A neutral scandium-on-bismuth antisite defect (Sc_Bi) (site 2 of 2) in ScBi2AlO6 (space group R3) (30-atom cell, from the pure elements) was studied in DFT-PBE, where its defect formation energy equals -5.09 eV.
A neutral Ni-on-Sn antisite (site 1 of 2) in HfZrNi2Sn2 (space group R3m) (24-atom cell, from the pure elements) was studied in MACE-MPA-0 (machine-learned potential), where its defect formation energy equals 2.48 eV.
Within MACE-MPA-0 (machine-learned potential), the neutral silicon vacancy (V_Si) in MoSiC2 (space group P-4m2) (32-atom cell, from the pure elements) is found to have a defect formation energy of 2.92 eV.
A neutral boron interstitial (B_i) in Ta2Se (space group P4/nmm) (24-atom cell, Ta-rich) was studied in PBE+D3(BJ), where its defect formation energy equals 1.02 eV.
Within r²SCAN+rVV10, the neutral tin vacancy (V_Sn) (3-fold site) in Sn4As3 (space group R-3m) (28-atom cell, Sn-rich) (remark: doubtful: it includes the strain energy of another functional's geometry) is found to have a defect formation energy of 1.03 eV.
The neutral aluminum vacancy (V_Al) (site 2 of 4) in Al4TeSeS2 (space group P3m1) (32-atom cell, from the pure elements) was studied in SevenNet-l3i5+D3(BJ) (machine-learned potential), where its defect formation energy equals 3.49 eV.
Within DFT-PBE, a neutral hydrogen interstitial (H_i) in germanium (Ge) (space group P4_32_12) (24-atom cell, from the pure elements) is found to have a defect formation energy of 0.90 eV.
Within DFT-PBE, a neutral Li interstitial in HfSnO4 (space group Cmmm) (24-atom cell, from the pure elements) is found to have a defect formation energy of -0.23 eV.
Within MACE-MPA-0+D3(BJ) (machine-learned potential), a neutral tellurium-on-selenium antisite defect (Te_Se) (site 3 of 3) in In2Ga2Se3Te (space group P3m1) (32-atom cell, from the pure elements) is found to have a defect formation energy of 0.41 eV.
Within DFT-PBEsol, a neutral W vacancy in WCr2Si6 (space group C222) (36-atom cell, from the pure elements) is found to have a defect formation energy of 2.57 eV.
The neutral arsenic vacancy (V_As) (site 4 of 7) in Ga4Al3As7 (space group Cm) (28-atom cell, from the pure elements) was studied in PET-OMat-S (machine-learned potential), where its defect formation energy equals 2.91 eV.
Within DFT-r2SCAN, a neutral antimony-on-indium antisite defect (Sb_In) (site 1 of 6) in In3As2Sb (space group Pm) (24-atom cell, from the pure elements) (remark: doubtful) is found to have a defect formation energy of 1.87 eV.
Within DFT-PBEsol, a neutral antimony-on-indium antisite defect (Sb_In) (next to 3 P and 1 Sb) in In2PSb (space group P3m1) (36-atom cell, from the pure elements) is found to have a defect formation energy of 1.35 eV.
Within rev-vdW-DF2, the neutral silicon vacancy (V_Si) (site 4 of 5) in Si5C (space group P-6m2) (36-atom cell, Si-rich) (remark: doubtful: it includes the strain energy of another functional's geometry) is found to have a defect formation energy of 1.63 eV.
Within PET-OMat-S (machine-learned potential), a neutral lithium interstitial (Li_i) in CdCaO2 (space group P-4m2) (32-atom cell, from the pure elements) is found to have a defect formation energy of -1.48 eV.
Within DFT-r2SCAN, the neutral carbon vacancy (V_C) (site 4 of 4) in C4Si (space group R-3m) (70-atom cell, C-rich) is found to have a defect formation energy of 4.02 eV.